| Crystal | Space group | Theory | Remark | Result |
|---|---|---|---|---|
| Bi$_3$SeS$_3$ | P2$_1$/m, #11 | r²SCAN with spin–orbit coupling | The undoped crystal's own electrons and holes change the coefficient by 10 μV/K or more up to 10²¹ per cm³ at 300 K, up to 10²¹ at 600 K and up to 10²¹ at 900 K, and the second set's often at heavier doping and lower temperature too. Those values, of which some even have their sign reversed, hang on the overlap, and on giving electrons and holes the same relaxation time. r2SCAN can close a real gap. HSE06 gives these bands no gap | ratio of electrical conductivity to relaxation time along the highest-conductivity axis at 300 K without doping 370 ×10¹⁸ per Ω m s; ratio of electrical conductivity to relaxation time along the highest-conductivity axis at 600 K without doping 360 ×10¹⁸ per Ω m s; ratio of electrical conductivity to relaxation time along the highest-conductivity axis at 900 K without doping 350 ×10¹⁸ per Ω m s; undoped conductivity-to-relaxation-time ratio in the second most conductive principal direction at 300 K 230 ×10¹⁸ per Ω m s; undoped conductivity-to-relaxation-time ratio in the second most conductive principal direction at 600 K 230 ×10¹⁸ per Ω m s; undoped conductivity-to-relaxation-time ratio in the second most conductive principal direction at 900 K 220 ×10¹⁸ per Ω m s |
| La$_2$ScTaO$_7$ | Imma, #74 | DFT-r2SCAN | - | mean phonon frequency ⟨ω⟩ for La atoms 128 cm-1; mean phonon frequency ⟨ω⟩ for Sc atoms 267 cm-1; mean phonon frequency ⟨ω⟩ for Ta atoms 171 cm-1; mean phonon frequency ⟨ω⟩ for O atoms 401 cm-1 |